{"formula": "(111)-oriented polar orthorhombic HfO2 (space group Pca2_1) between short-circuited (0001)-oriented ruthenium electrodes", "case": "6 cation planes thick, hcp Ru strained to fit the film, abrupt single-domain model, polarization counted from cubic fluorite, with 1/2 O removed for each outermost cation at its top interface, polarized toward the top interface", "xc": "PBEsol on r²SCAN+rVV10 geometries", "remark": "not checked against measurements; includes any change in the interface's reconstruction", "ΔE vs. stoichiometric interface (ref. O2, 0 K, no correction) [eV per O removed]": 3.56}
{"formula": "short-circuited Ir(111)/Hf0.5Zr0.5O2(111)/Ir(111) capacitor with the film in the ferroelectric Pca2_1 phase", "case": "6 cation planes thick, ordered alloy, fcc Ir strained to fit the film, abrupt single-domain model, polarization counted from cubic fluorite, with 1 O removed for each outermost cation at its top interface, polarized toward the top interface", "xc": "PBEsol with a finer k-mesh on r²SCAN+rVV10 geometries", "remark": "not checked against measurements; includes any change in the interface's reconstruction", "ΔE vs. stoichiometric interface (ref. O2, 0 K, no correction) [eV per O removed]": 3.51}
{"formula": "short-circuited Pt(111)/Hf0.5Zr0.5O2(111)/Pt(111) capacitor with the film in the ferroelectric Pca2_1 phase", "case": "6 cation planes thick, ordered alloy, fcc Pt strained to fit the film, abrupt single-domain model, polarization counted from cubic fluorite, with 1/2 O removed for each outermost cation at its top interface, polarized away from the top interface", "xc": "PBEsol on r²SCAN+rVV10 geometries", "remark": "not checked against measurements; an electrode reconstructed in the reference capacitor; includes any change in the interface's reconstruction", "ΔE vs. stoichiometric interface (ref. O2, 0 K, no correction) [eV per O removed]": 2.35}
{"formula": "(001)-oriented polar orthorhombic HfO2 (space group Pca2_1) between short-circuited (110)-oriented tungsten electrodes", "case": "8 cation planes thick, bcc W strained to fit the film, abrupt single-domain model, polarization counted from cubic fluorite, with 1/2 O removed for each outermost cation at its top interface, polarized toward the top interface", "xc": "r²SCAN+rVV10", "remark": "not checked against measurements; includes any change in the interface's reconstruction", "ΔE vs. stoichiometric interface (ref. O2, 0 K, no correction) [eV per O removed]": 4.86}
{"formula": "(001)-oriented polar orthorhombic HfO2 (space group Pca2_1) between short-circuited titanium-terminated TiN(111) electrodes", "case": "8 cation planes thick, rock-salt TiN strained to fit the film, abrupt single-domain model, polarization counted from cubic fluorite, with 1/2 O removed for each outermost cation at its top interface, polarized away from the top interface", "xc": "PBEsol with a finer k-mesh on r²SCAN+rVV10 geometries", "remark": "not checked against measurements; includes any change in the interface's reconstruction", "ΔE vs. stoichiometric interface (ref. O2, 0 K, no correction) [eV per O removed]": 5.41}